Formula; Space group; Theory; Result
ordered Ba0.2Sr0.8O; #87; an optimally tuned hybrid (PBE-based); "tuned short-range exact-exchange mixing parameter 24.6 %; second central moment of the Wannier function used in the tuning procedure 1.94 Å²"
20-µm-thick 4H-Al3GaN4 layer with a doping concentration of 2 × 10¹⁵ cm⁻³; -; VASP (mBJ); "BV 11500 V; E_crit 6.18 MV/cm; log₁₀ J_tun at breakdown -7.09 A/cm²; field at which an electron creates 10⁴ electron–hole pairs per centimetre travelled 6.96 MV/cm; electron drift velocity at the onset of breakdown 0.592 10⁷ cm/s"
Sc2NCl2; R-3m; r²SCAN+rVV10; cell volume per atom 17 A^3/atom
RbIr2Ge2; #139; DFT (r2SCAN); "mass density 9.02 g/cm^3; atomisation energy per atom 4.87 eV atom⁻¹; total DOS at the Fermi energy 0.39 per eV per atom"